Relaxed structures from a DFT study of CO on Se's site in free-standing monolayer 2H-MoSe2

They can include metastable forms and reference structures, such as a clean host or a free molecule. Learned potentials proposed many of the starting structures, and made any amorphous part.

A slab (CMo36OSe71, charge +2), relaxed in r2SCAN+rVV10:
109
Lattice="19.822 0 0 -9.911 17.1663 0 0 0 19" pbc="T T F"
Se -0.019 1.896 7.319
Se 16.519 1.942 7.327
Se -1.675 4.759 7.343
Se -8.279 16.197 7.344
Se 8.291 16.196 7.328
Se 3.281 1.91 7.39
Se 6.61 1.906 7.373
Se 9.911 1.91 7.373
Se 13.215 1.916 7.364
Se 1.643 4.747 7.389
Se 4.952 4.766 7.377
Se 8.26 4.771 7.371
Se 11.56 4.772 7.371
Se 14.86 4.776 7.372
Se -3.311 7.628 7.378
Se -0.007 7.622 7.383
Se 3.304 7.631 7.374
Se 6.611 7.628 7.371
Se 9.911 7.629 7.373
Se 13.211 7.632 7.374
Se -4.958 10.488 7.378
Se -1.655 10.487 7.375
Se 1.652 10.488 7.372
Se 4.959 10.488 7.373
Se 8.262 10.485 7.37
Se 11.563 10.485 7.374
Se -6.611 13.345 7.378
Se -3.308 13.35 7.375
Se 6.616 13.346 7.364
Se 9.915 13.341 7.371
Se 0 13.351 7.374
Se 3.311 13.353 7.367
Se -4.964 16.209 7.382
Se -1.653 16.213 7.372
Se 1.658 16.217 7.367
Se 4.976 16.224 7.366
Mo 0.002 0.008 8.977
Mo 3.269 0.013 9.024
Mo 6.604 0.002 9.033
Mo 9.914 0.001 9.028
Mo 13.226 0.011 9.02
Mo 16.579 0.034 8.994
Mo -1.644 2.859 8.975
Mo 4.953 2.854 9.035
Mo 8.256 2.866 9.032
Mo 11.566 2.866 9.03
Mo 14.876 2.863 9.024
Mo -0.005 5.684 9.024
Mo 3.296 5.723 9.035
Mo 6.606 5.721 9.033
Mo 9.91 5.722 9.033
Mo 13.21 5.724 9.033
Mo 16.519 5.713 9.035
Mo -1.66 8.579 9.037
Mo 1.653 8.579 9.033
Mo 4.959 8.577 9.032
Mo 8.259 8.581 9.033
Mo 11.56 8.581 9.035
Mo 14.862 8.579 9.037
Mo -3.305 11.443 9.036
Mo 0.001 11.44 9.031
Mo 3.307 11.445 9.028
Mo 6.614 11.443 9.03
Mo 9.911 11.438 9.032
Mo 13.21 11.441 9.037
Mo -4.963 14.3 9.037
Mo -1.655 14.307 9.031
Mo 1.66 14.309 9.026
Mo 4.971 14.309 9.02
Mo 8.266 14.312 9.024
Mo 11.556 14.309 9.035
Mo 1.55 2.802 9.074
C 0.433 2.153 10.638
Se 3.314 1.898 10.696
Se 6.613 1.904 10.694
Se 9.914 1.908 10.687
Se 13.222 1.908 10.684
Se 16.564 1.919 10.656
Se -1.651 4.731 10.674
Se 1.649 4.781 10.696
Se 4.958 4.769 10.694
Se 8.26 4.77 10.693
Se 11.561 4.768 10.694
Se 14.858 4.766 10.688
Se -3.307 7.626 10.694
Se -0.007 7.611 10.684
Se 3.304 7.635 10.694
Se 6.61 7.628 10.693
Se 9.91 7.628 10.694
Se 13.211 7.628 10.697
Se -4.957 10.489 10.696
Se -1.651 10.49 10.694
Se 1.654 10.491 10.69
Se 4.958 10.491 10.687
Se 8.258 10.488 10.693
Se 11.56 10.487 10.696
Se -6.612 13.35 10.694
Se 9.906 13.345 10.689
Se -3.303 13.352 10.693
Se 0.005 13.354 10.685
Se 3.315 13.361 10.683
Se 6.612 13.356 10.684
Se -8.29 16.231 10.674
Se -4.974 16.215 10.684
Se -1.65 16.213 10.69
Se 1.666 16.217 10.683
Se 4.998 16.237 10.66
Se 8.292 16.244 10.656
O 0.003 1.904 11.681

A slab (CMo36OSe71, charge +2), relaxed in r2SCAN+rVV10:
109
Lattice="19.822 0 0 -9.911 17.1663 0 0 0 19" pbc="T T F"
Se -0.039 1.884 7.81
Se 3.349 1.871 7.761
Se 6.632 1.9 7.789
Se 9.921 1.906 7.797
Se 13.216 1.911 7.812
Se 16.521 1.922 7.839
Se 1.645 4.824 7.761
Se 4.974 4.778 7.776
Se 8.28 4.775 7.787
Se 11.578 4.777 7.812
Se 14.878 4.775 7.843
Se -0.016 7.632 7.828
Se 6.625 7.642 7.787
Se 9.928 7.638 7.808
Se 13.223 7.632 7.834
Se 3.311 7.653 7.789
Se -4.961 10.486 7.845
Se -1.665 10.481 7.835
Se 1.644 10.491 7.81
Se 4.961 10.498 7.797
Se 8.275 10.497 7.812
Se 11.57 10.494 7.834
Se -3.317 13.343 7.835
Se -0.01 13.345 7.817
Se 6.612 13.349 7.812
Se 3.302 13.351 7.806
Se 9.923 13.356 7.842
Se -4.96 16.195 7.828
Se -1.654 16.204 7.81
Se 1.651 16.21 7.806
Se 4.957 16.212 7.81
Se 8.275 16.206 7.839
Se -1.662 4.724 7.875
Se -3.307 7.61 7.854
Se -6.625 13.357 7.853
Se -8.302 16.225 7.875
Mo 1.726 2.903 9.413
Mo 4.976 2.865 9.435
Mo 8.269 2.868 9.449
Mo 3.318 5.736 9.435
Mo 6.621 5.729 9.439
Mo 4.967 8.586 9.449
Mo 3.303 0.015 9.479
Mo 6.61 0.004 9.466
Mo 9.91 0.002 9.462
Mo 13.213 0 9.468
Mo 19.766 0.012 9.546
Mo 18.153 2.806 9.545
Mo 11.561 2.865 9.465
Mo 14.845 2.862 9.494
Mo 0.014 5.712 9.479
Mo 9.917 5.727 9.462
Mo 13.216 5.723 9.491
Mo 16.523 5.705 9.526
Mo -1.655 8.574 9.5
Mo 1.658 8.581 9.466
Mo 8.268 8.585 9.462
Mo 11.565 8.583 9.487
Mo 14.865 8.577 9.505
Mo -3.309 11.44 9.499
Mo -0.002 11.439 9.479
Mo 3.306 11.441 9.462
Mo 6.611 11.439 9.465
Mo 9.914 11.443 9.491
Mo 13.209 11.444 9.505
Mo -4.964 14.305 9.5
Mo -1.657 14.304 9.479
Mo 1.65 14.303 9.466
Mo 4.956 14.302 9.468
Mo 8.251 14.285 9.494
Mo 11.552 14.316 9.526
Mo 6.605 17.164 9.478
C 0.418 2.147 10.579
Se 3.353 1.928 11.114
Se 6.621 1.922 11.11
Se 9.906 1.911 11.118
Se 13.183 1.898 11.136
Se 1.695 4.8 11.113
Se 4.976 4.779 11.093
Se 8.261 4.773 11.109
Se 11.551 4.767 11.132
Se 0.016 7.627 11.14
Se 3.324 7.633 11.11
Se 6.613 7.626 11.109
Se 9.906 7.625 11.131
Se 1.66 10.487 11.128
Se 4.957 10.482 11.118
Se 8.253 10.48 11.132
Se 3.3 13.346 11.123
Se 6.584 13.327 11.136
Se 0.003 13.352 11.133
Se -4.948 16.226 11.14
Se -1.65 16.22 11.128
Se 1.646 16.21 11.123
Se 4.944 16.205 11.132
O -0.459 1.643 11.239
Se 16.447 1.889 11.152
Se -1.626 4.743 11.166
Se 14.846 4.763 11.166
Se -3.304 7.628 11.168
Se 13.206 7.627 11.156
Se -4.957 10.488 11.162
Se -1.646 10.491 11.152
Se 11.557 10.483 11.155
Se 9.897 13.335 11.166
Se -6.607 13.35 11.168
Se -3.3 13.354 11.152
Se -8.267 16.246 11.165
Se 8.209 16.158 11.152

A slab (CMo36OSe71, charge +2), relaxed in r2SCAN+rVV10:
109
Lattice="19.822 0 0 -9.911 17.1663 0 0 0 19" pbc="T T F"
Se 0.132 1.832 7.61
Se 3.387 1.892 7.87
Se 6.645 1.902 7.948
Se 1.672 4.754 7.907
Se 4.971 4.774 7.944
Se -6.583 13.322 7.948
Se 9.914 13.336 7.944
Se -8.204 16.149 7.87
Se -4.896 16.179 7.918
Se 8.282 16.203 7.907
Se 9.93 1.916 7.986
Se 16.546 1.943 7.968
Se 13.237 1.956 8.002
Se -1.669 4.728 7.968
Se 8.249 4.777 7.976
Se 11.52 4.789 7.997
Se 14.775 4.821 7.988
Se -3.335 7.586 8.002
Se -0.012 7.599 7.968
Se 3.298 7.622 7.974
Se 6.594 7.64 7.978
Se 9.883 7.646 7.986
Se 13.176 7.657 7.997
Se -4.953 10.471 7.986
Se -1.646 10.451 7.993
Se 1.66 10.473 7.987
Se 4.954 10.492 7.985
Se 8.244 10.498 7.978
Se 11.55 10.496 7.976
Se -3.271 13.321 7.968
Se 0.03 13.335 7.984
Se 3.324 13.354 7.987
Se 6.612 13.361 7.974
Se -1.608 16.2 7.968
Se 1.689 16.228 7.994
Se 4.977 16.239 7.968
Mo 0.088 0.059 9.467
Mo -1.259 2.635 9.485
Mo 1.645 2.755 9.467
Mo -6.576 17.149 9.536
Mo 9.934 0.006 9.64
Mo 13.258 0.042 9.647
Mo 16.579 0.026 9.585
Mo 4.969 2.853 9.586
Mo 8.262 2.864 9.632
Mo 0.008 5.658 9.585
Mo 3.3 5.682 9.604
Mo 6.592 5.724 9.629
Mo 9.875 5.741 9.649
Mo -1.666 8.525 9.647
Mo 1.641 8.551 9.637
Mo 4.943 8.578 9.641
Mo 8.237 8.596 9.644
Mo 11.529 8.606 9.649
Mo -3.297 11.421 9.64
Mo 0.012 11.42 9.644
Mo 3.31 11.441 9.646
Mo 13.213 11.441 9.631
Mo 6.606 11.458 9.641
Mo 9.902 11.457 9.629
Mo -8.245 14.298 9.586
Mo -4.936 14.292 9.604
Mo -1.628 14.292 9.63
Mo 1.679 14.308 9.644
Mo 4.979 14.332 9.637
Mo 8.292 14.329 9.604
Mo -3.281 17.157 9.604
Mo 11.558 2.883 9.661
Mo 14.833 2.961 9.694
Mo 16.415 5.701 9.694
Mo 13.146 5.763 9.672
Mo 14.846 8.577 9.661
C 16.926 3.58 10.025
O 0.195 1.795 10.56
Se 3.268 1.877 11.196
Se 1.641 4.623 11.207
Se -4.955 16.213 11.241
Se -8.25 16.259 11.196
Se 8.381 16.295 11.207
Se 6.596 1.895 11.267
Se 9.901 1.908 11.304
Se 13.211 1.929 11.333
Se 16.651 1.919 11.284
Se -1.594 4.649 11.284
Se 4.941 4.739 11.27
Se 8.226 4.768 11.299
Se 11.494 4.787 11.325
Se -3.324 7.622 11.333
Se -0.003 7.553 11.283
Se 3.292 7.583 11.284
Se 6.588 7.627 11.3
Se 9.876 7.65 11.31
Se 13.165 7.681 11.325
Se -4.961 10.5 11.304
Se -1.646 10.457 11.296
Se 1.658 10.464 11.299
Se 4.957 10.49 11.302
Se 8.252 10.51 11.3
Se 11.547 10.52 11.299
Se -3.294 13.346 11.281
Se 0.018 13.341 11.295
Se -6.602 13.368 11.267
Se 3.33 13.36 11.3
Se 6.643 13.386 11.284
Se 9.93 13.379 11.27
Se -1.642 16.207 11.282
Se 1.684 16.225 11.296
Se 5.021 16.255 11.283
Se 14.719 4.854 11.39

A slab (CMo36OSe71, charge +1, net moment 1 μB), relaxed in r2SCAN+rVV10:
109
Lattice="19.822 0 0 -9.911 17.1663 0 0 0 19" pbc="T T F"
Se -0.023 1.921 7.571
Se 3.323 1.905 7.596
Se 1.647 4.773 7.638
Se -8.246 16.197 7.595
Se -4.944 16.206 7.639
Se 8.252 16.214 7.637
Se 6.616 1.912 7.65
Se 9.916 1.911 7.667
Se 13.221 1.911 7.681
Se 16.544 1.931 7.71
Se -1.659 4.735 7.711
Se 4.956 4.775 7.655
Se 8.262 4.773 7.665
Se 11.565 4.772 7.676
Se 14.869 4.768 7.682
Se -3.303 7.622 7.681
Se 0 7.625 7.67
Se 3.306 7.626 7.669
Se 6.607 7.632 7.669
Se 9.909 7.631 7.67
Se 13.213 7.626 7.676
Se -4.956 10.485 7.667
Se -1.648 10.484 7.67
Se 1.657 10.485 7.67
Se 4.959 10.488 7.672
Se 8.257 10.489 7.669
Se 11.56 10.486 7.665
Se -6.606 13.342 7.65
Se -3.297 13.344 7.656
Se 0.007 13.348 7.665
Se 3.311 13.349 7.67
Se 9.906 13.348 7.655
Se 6.611 13.351 7.668
Se -1.642 16.211 7.656
Se 1.659 16.213 7.669
Se 4.959 16.214 7.67
Mo 0.034 0.025 9.239
Mo 1.646 2.818 9.24
Mo 3.287 0.01 9.268
Mo 6.608 0.002 9.305
Mo 9.913 0.001 9.322
Mo 13.221 -0.001 9.331
Mo 16.53 0.001 9.326
Mo 4.943 2.858 9.297
Mo 8.257 2.863 9.319
Mo 11.561 2.864 9.332
Mo 14.863 2.869 9.349
Mo 0.005 5.711 9.327
Mo 3.293 5.705 9.315
Mo 6.605 5.72 9.321
Mo 9.909 5.725 9.33
Mo 13.216 5.721 9.339
Mo 16.51 5.721 9.349
Mo -1.647 8.579 9.332
Mo 1.655 8.574 9.328
Mo 4.956 8.579 9.33
Mo 8.259 8.584 9.329
Mo 11.56 8.584 9.33
Mo 14.863 8.584 9.332
Mo -3.303 11.442 9.322
Mo 0.004 11.441 9.326
Mo 3.308 11.442 9.329
Mo 6.611 11.446 9.33
Mo 9.912 11.447 9.321
Mo 13.212 11.446 9.319
Mo -8.262 14.318 9.297
Mo -4.956 14.304 9.305
Mo -1.65 14.305 9.317
Mo 1.656 14.304 9.325
Mo 4.965 14.307 9.327
Mo 8.268 14.323 9.315
Mo -1.598 2.829 9.395
C 0.141 1.818 10.451
Se 3.267 1.899 10.94
Se -8.27 16.248 10.94
Se -4.976 16.225 10.946
Se 6.592 1.905 10.964
Se 9.902 1.907 10.982
Se 13.202 1.902 10.993
Se 16.495 1.884 10.987
Se 1.637 4.697 10.955
Se -1.644 4.8 10.988
Se 4.949 4.754 10.969
Se 8.253 4.766 10.982
Se 11.555 4.77 10.992
Se 14.859 4.773 11.013
Se -3.306 7.643 10.994
Se 0.009 7.622 10.988
Se 3.303 7.609 10.982
Se 6.606 7.624 10.986
Se 9.908 7.632 10.989
Se 13.21 7.635 10.992
Se -4.959 10.499 10.982
Se -1.65 10.493 10.984
Se 1.655 10.486 10.984
Se 4.959 10.489 10.988
Se 8.263 10.495 10.985
Se 11.562 10.498 10.982
Se -6.612 13.366 10.964
Se -3.308 13.357 10.972
Se -0.001 13.352 10.98
Se 3.309 13.351 10.984
Se 6.624 13.363 10.982
Se 9.92 13.365 10.969
Se -1.659 16.214 10.972
Se 1.651 16.21 10.984
Se 4.966 16.209 10.987
Se 8.313 16.26 10.954
O -0.479 2.183 11.429

A slab (CMo36OSe71, charge +1, net moment 1 μB), relaxed in r2SCAN+rVV10:
109
Lattice="19.822 0 0 -9.911 17.1663 0 0 0 19" pbc="T T F"
Se -0.01 1.918 7.405
Se 1.662 4.763 7.444
Se 8.266 16.209 7.445
Se 3.3 1.913 7.461
Se 6.607 1.91 7.488
Se 9.912 1.91 7.493
Se 13.217 1.915 7.49
Se 16.523 1.933 7.459
Se -1.672 4.755 7.455
Se 4.96 4.77 7.481
Se 8.261 4.77 7.493
Se 11.562 4.771 7.495
Se 14.862 4.771 7.489
Se -3.309 7.625 7.488
Se -0.001 7.619 7.484
Se 3.309 7.625 7.484
Se 6.611 7.63 7.489
Se 9.912 7.629 7.493
Se 13.212 7.63 7.494
Se -4.957 10.489 7.491
Se -1.652 10.487 7.487
Se 1.654 10.488 7.485
Se 4.959 10.489 7.489
Se 8.26 10.487 7.488
Se 11.563 10.488 7.49
Se 6.612 13.35 7.484
Se 9.912 13.348 7.478
Se -6.608 13.351 7.485
Se -3.304 13.352 7.489
Se 0.002 13.352 7.49
Se 3.308 13.352 7.486
Se -8.259 16.215 7.458
Se -4.954 16.214 7.483
Se -1.652 16.215 7.491
Se 1.655 16.217 7.489
Se 4.964 16.22 7.485
Mo -0.014 0.044 9.097
Mo 3.286 0.009 9.123
Mo 6.601 0.004 9.146
Mo 9.913 0.002 9.149
Mo 13.224 0.007 9.144
Mo 16.562 0.018 9.118
Mo -1.626 2.854 9.098
Mo 1.609 2.86 9.095
Mo 4.945 2.867 9.137
Mo 8.256 2.863 9.15
Mo 14.88 2.864 9.146
Mo -3.298 5.71 9.144
Mo 0.004 5.675 9.117
Mo 3.293 5.704 9.135
Mo 6.605 5.723 9.147
Mo -1.653 8.573 9.142
Mo 1.655 8.574 9.139
Mo 4.957 8.578 9.146
Mo 14.866 8.581 9.15
Mo -6.61 11.447 9.147
Mo -3.304 11.443 9.147
Mo 0.002 11.439 9.144
Mo 3.306 11.443 9.144
Mo 6.613 11.446 9.146
Mo 9.909 11.446 9.144
Mo -4.961 14.31 9.144
Mo -1.652 14.306 9.147
Mo 1.658 14.307 9.145
Mo 4.965 14.309 9.14
Mo 8.27 14.324 9.133
Mo 11.553 14.313 9.134
Mo 11.566 2.864 9.152
Mo 9.911 5.724 9.153
Mo 13.216 5.722 9.152
Mo 8.26 8.583 9.15
Mo 11.562 8.584 9.152
C 0.149 1.752 10.441
Se 3.263 1.919 10.775
Se 6.594 1.911 10.802
Se 9.91 1.908 10.808
Se 13.224 1.908 10.804
Se 16.565 1.912 10.775
Se -1.631 4.732 10.778
Se 1.633 4.727 10.788
Se 4.949 4.767 10.8
Se 8.255 4.769 10.808
Se 11.563 4.769 10.811
Se 14.871 4.768 10.808
Se -3.299 7.623 10.802
Se 0.001 7.594 10.783
Se 3.299 7.615 10.797
Se 6.606 7.629 10.808
Se 9.911 7.631 10.812
Se 13.215 7.631 10.81
Se -4.956 10.493 10.806
Se -1.649 10.483 10.801
Se 1.653 10.482 10.8
Se 4.958 10.49 10.803
Se 8.26 10.493 10.807
Se 11.561 10.495 10.806
Se 0.004 13.35 10.801
Se -6.617 13.362 10.799
Se -3.307 13.354 10.803
Se 3.312 13.355 10.8
Se 6.619 13.364 10.796
Se 9.91 13.359 10.797
Se -8.287 16.238 10.778
Se -4.976 16.224 10.795
Se -1.655 16.215 10.804
Se 1.66 16.214 10.803
Se 4.987 16.229 10.785
Se 8.288 16.248 10.788
O -0.018 1.934 11.595

A slab (CMo36OSe71, charge +1, net moment 1 μB), relaxed in HSE06:
109
Lattice="19.6876 0 0 -9.8438 17.05 0 0 0 19" pbc="T T F"
Se -0.025 1.909 7.582
Se 3.298 1.892 7.592
Se 6.569 1.899 7.641
Se 1.637 4.738 7.637
Se 4.922 4.741 7.646
Se -6.563 13.253 7.641
Se -3.276 13.254 7.646
Se 9.839 13.259 7.646
Se -8.193 16.089 7.592
Se -4.912 16.097 7.63
Se -1.632 16.102 7.646
Se 8.2 16.105 7.637
Se 9.848 1.897 7.655
Se 13.131 1.898 7.671
Se 16.432 1.918 7.705
Se -1.648 4.702 7.705
Se 8.205 4.74 7.654
Se 11.486 4.74 7.664
Se 14.768 4.735 7.672
Se -3.282 7.57 7.67
Se 0.001 7.573 7.661
Se 3.283 7.574 7.658
Se 6.563 7.58 7.658
Se 9.842 7.579 7.659
Se 13.123 7.574 7.664
Se -4.923 10.414 7.655
Se -1.638 10.413 7.658
Se 1.646 10.415 7.659
Se 4.926 10.417 7.661
Se 8.202 10.418 7.658
Se 11.482 10.415 7.654
Se 0.006 13.257 7.654
Se 3.288 13.259 7.659
Se 6.567 13.261 7.658
Se 1.648 16.103 7.658
Se 4.926 16.105 7.661
Mo 0.037 0.024 9.235
Mo 1.638 2.797 9.235
Mo 3.266 0.009 9.256
Mo 6.562 0.002 9.288
Mo 9.845 0.001 9.304
Mo 13.131 -0.001 9.314
Mo 16.415 0.001 9.314
Mo 4.91 2.837 9.283
Mo 8.2 2.843 9.301
Mo 11.482 2.844 9.313
Mo 14.761 2.85 9.333
Mo 0.003 5.675 9.314
Mo 3.274 5.668 9.3
Mo 6.56 5.681 9.303
Mo 9.842 5.685 9.311
Mo 13.126 5.683 9.321
Mo 16.397 5.683 9.333
Mo -1.637 8.52 9.314
Mo 1.644 8.518 9.31
Mo 4.922 8.52 9.311
Mo 8.203 8.525 9.31
Mo 11.481 8.526 9.31
Mo 14.762 8.526 9.313
Mo -3.281 11.365 9.304
Mo 0.003 11.364 9.307
Mo 3.286 11.364 9.31
Mo 6.567 11.369 9.311
Mo 9.845 11.37 9.303
Mo 13.122 11.368 9.301
Mo -8.205 14.22 9.283
Mo -4.924 14.207 9.288
Mo -1.64 14.208 9.298
Mo 1.645 14.207 9.307
Mo 4.93 14.209 9.31
Mo 8.213 14.222 9.3
Mo -1.593 2.814 9.387
C 0.144 1.808 10.461
Se 3.253 1.883 10.924
Se 6.55 1.892 10.941
Se 1.631 4.674 10.934
Se 4.917 4.723 10.947
Se -6.567 13.273 10.941
Se -3.285 13.266 10.947
Se 9.853 13.271 10.947
Se -8.208 16.132 10.924
Se -4.939 16.113 10.924
Se -1.647 16.104 10.947
Se 8.252 16.142 10.934
Se 9.835 1.893 10.957
Se 13.109 1.89 10.969
Se 16.373 1.87 10.969
Se 8.197 4.734 10.957
Se 11.476 4.738 10.966
Se 14.755 4.742 10.99
Se -1.636 4.777 10.969
Se -3.285 7.594 10.969
Se 0.009 7.576 10.965
Se 3.281 7.561 10.958
Se 6.562 7.573 10.96
Se 9.841 7.579 10.963
Se 13.12 7.584 10.966
Se -4.926 10.428 10.957
Se -1.64 10.422 10.959
Se 1.644 10.416 10.959
Se 4.926 10.417 10.961
Se 8.207 10.422 10.96
Se 11.484 10.426 10.957
Se -0.001 13.262 10.954
Se 3.285 13.26 10.959
Se 6.577 13.27 10.958
Se 1.639 16.1 10.959
Se 4.928 16.096 10.965
O -0.483 2.173 11.418

A slab (CMo36OSe71, charge +1, net moment 1 μB), relaxed in HSE06:
109
Lattice="19.6876 0 0 -9.8438 17.05 0 0 0 19" pbc="T T F"
Se -0.007 1.911 7.349
Se 1.657 4.735 7.35
Se 3.289 1.894 7.378
Se 6.568 1.898 7.404
Se 9.846 1.899 7.411
Se 13.126 1.902 7.409
Se 16.413 1.922 7.386
Se -1.667 4.725 7.366
Se 4.926 4.739 7.398
Se 8.205 4.739 7.407
Se 11.483 4.74 7.41
Se 14.76 4.738 7.406
Se -3.289 7.577 7.401
Se -0.002 7.569 7.396
Se 3.286 7.578 7.395
Se 6.565 7.581 7.403
Se 9.844 7.581 7.408
Se 13.121 7.581 7.407
Se -4.925 10.423 7.408
Se -1.642 10.419 7.403
Se 1.642 10.42 7.4
Se 4.924 10.421 7.405
Se 8.204 10.422 7.406
Se 11.482 10.423 7.407
Se -6.566 13.269 7.411
Se -3.281 13.264 7.408
Se 0.002 13.265 7.408
Se 3.284 13.265 7.406
Se 6.562 13.263 7.406
Se 9.843 13.267 7.406
Se -8.2 16.124 7.408
Se -4.915 16.105 7.407
Se -1.637 16.107 7.41
Se 1.645 16.109 7.41
Se 4.927 16.114 7.411
Se 8.212 16.113 7.406
Mo 3.275 0.004 9.048
Mo 16.438 0.016 9.048
Mo 4.919 2.846 9.046
Mo -1.619 2.852 9.009
Mo 1.618 2.862 8.987
Mo -0.001 5.638 9.022
Mo 3.269 5.674 9.041
Mo -1.643 8.517 9.048
Mo 1.643 8.517 9.044
Mo 6.562 0.007 9.059
Mo 9.847 0.005 9.061
Mo 13.131 0.011 9.061
Mo -0.011 0.076 9.073
Mo 8.202 2.846 9.059
Mo 11.488 2.847 9.062
Mo 14.773 2.847 9.059
Mo -3.278 5.677 9.052
Mo 6.561 5.688 9.053
Mo 9.843 5.687 9.06
Mo 13.124 5.687 9.06
Mo 4.922 8.522 9.053
Mo 8.203 8.528 9.057
Mo 11.482 8.529 9.059
Mo 14.764 8.524 9.057
Mo -6.567 11.372 9.058
Mo -3.281 11.367 9.057
Mo 0.001 11.363 9.053
Mo 3.282 11.368 9.054
Mo 6.565 11.369 9.057
Mo 9.842 11.373 9.058
Mo -8.212 14.222 9.059
Mo -4.922 14.214 9.06
Mo -1.64 14.211 9.059
Mo 1.645 14.212 9.058
Mo 4.927 14.214 9.057
Mo 8.204 14.219 9.057
C 0.077 1.472 10.575
Se 3.248 1.916 10.675
Se 6.555 1.903 10.707
Se 9.843 1.9 10.711
Se 13.13 1.9 10.713
Se 16.446 1.912 10.684
Se -1.62 4.711 10.68
Se 1.62 4.699 10.685
Se 4.914 4.739 10.697
Se 8.199 4.741 10.709
Se 11.483 4.742 10.712
Se 14.767 4.742 10.709
Se 0 7.546 10.68
Se -3.278 7.575 10.703
Se 3.275 7.567 10.697
Se 6.56 7.579 10.707
Se 9.842 7.582 10.711
Se 13.124 7.582 10.71
Se -4.923 10.421 10.707
Se -1.638 10.411 10.702
Se 1.64 10.41 10.7
Se 4.921 10.417 10.704
Se 8.202 10.422 10.709
Se 11.482 10.424 10.709
Se -6.565 13.268 10.707
Se -3.28 13.262 10.709
Se 0.003 13.259 10.706
Se 3.285 13.263 10.707
Se 6.562 13.264 10.708
Se 9.841 13.265 10.711
Se -8.195 16.11 10.708
Se -4.925 16.113 10.707
Se -1.64 16.107 10.71
Se 1.646 16.106 10.71
Se 4.938 16.118 10.701
Se 8.202 16.109 10.71
O 0 1.884 11.651

A slab (CMo36OSe71, charge +2), relaxed in HSE06:
109
Lattice="19.6876 0 0 -9.8438 17.05 0 0 0 19" pbc="T T F"
Se -0.028 1.91 7.574
Se 3.306 1.9 7.577
Se 6.575 1.901 7.644
Se 1.639 4.731 7.645
Se 4.927 4.747 7.649
Se -6.562 13.247 7.644
Se -3.274 13.251 7.646
Se 9.837 13.251 7.649
Se -8.196 16.079 7.577
Se -4.917 16.099 7.641
Se -1.628 16.102 7.646
Se 8.206 16.107 7.645
Se 9.849 1.899 7.661
Se 13.134 1.899 7.677
Se 16.432 1.915 7.709
Se -1.646 4.704 7.71
Se 8.211 4.743 7.658
Se 11.487 4.739 7.671
Se 14.766 4.736 7.673
Se -3.281 7.568 7.678
Se 0.002 7.575 7.664
Se 3.286 7.574 7.664
Se 6.565 7.58 7.665
Se 9.842 7.579 7.665
Se 13.124 7.574 7.671
Se -4.923 10.412 7.661
Se -1.636 10.413 7.663
Se 1.647 10.412 7.666
Se 4.925 10.417 7.666
Se 8.202 10.416 7.665
Se 11.482 10.409 7.658
Se 0.006 13.258 7.659
Se 3.291 13.259 7.666
Se 6.568 13.258 7.664
Se 1.648 16.102 7.663
Se 4.925 16.103 7.664
Mo 0.062 0.031 9.229
Mo 3.232 0.029 9.249
Mo 1.644 2.772 9.23
Mo 6.571 0.003 9.291
Mo 9.846 0 9.309
Mo 16.414 -0.001 9.321
Mo 4.902 2.838 9.283
Mo 8.201 2.848 9.307
Mo 11.483 2.843 9.321
Mo 14.768 2.855 9.338
Mo 0.005 5.678 9.322
Mo 3.276 5.667 9.306
Mo 6.566 5.678 9.31
Mo 9.844 5.687 9.319
Mo 13.128 5.681 9.328
Mo 16.396 5.675 9.339
Mo -4.924 8.525 9.322
Mo -1.634 8.521 9.321
Mo 1.645 8.512 9.317
Mo 4.923 8.522 9.32
Mo 8.205 8.524 9.319
Mo 11.481 8.523 9.319
Mo -3.28 11.364 9.309
Mo 0.004 11.364 9.313
Mo 3.287 11.363 9.318
Mo 6.566 11.367 9.32
Mo 9.85 11.367 9.31
Mo 13.118 11.365 9.307
Mo -8.21 14.227 9.284
Mo -4.92 14.199 9.291
Mo -1.644 14.21 9.303
Mo 1.644 14.206 9.313
Mo 4.936 14.211 9.317
Mo 8.214 14.221 9.305
Mo 3.287 17.046 9.32
Mo -1.587 2.81 9.394
C 0.114 1.833 10.465
Se 3.251 1.886 10.934
Se 6.55 1.891 10.944
Se 1.63 4.659 10.933
Se -6.566 13.274 10.944
Se -8.212 16.133 10.934
Se -4.954 16.121 10.913
Se 8.265 16.151 10.932
Se 9.835 1.894 10.964
Se 13.113 1.89 10.975
Se 16.372 1.863 10.977
Se 4.92 4.723 10.953
Se 8.201 4.735 10.968
Se 11.478 4.736 10.975
Se 14.756 4.742 11.001
Se -1.631 4.78 10.977
Se -3.284 7.59 10.975
Se 0.01 7.576 10.976
Se 3.283 7.558 10.968
Se 6.563 7.571 10.969
Se 9.841 7.579 10.975
Se 13.121 7.583 10.975
Se -4.926 10.427 10.964
Se -1.638 10.423 10.967
Se 1.644 10.414 10.966
Se 4.925 10.418 10.973
Se 8.209 10.422 10.969
Se 11.485 10.422 10.968
Se -3.284 13.266 10.955
Se -0.004 13.264 10.961
Se 3.287 13.261 10.966
Se 6.58 13.269 10.968
Se 9.854 13.269 10.953
Se -1.647 16.103 10.955
Se 1.638 16.099 10.967
Se 4.928 16.095 10.975
O -0.512 2.19 11.426
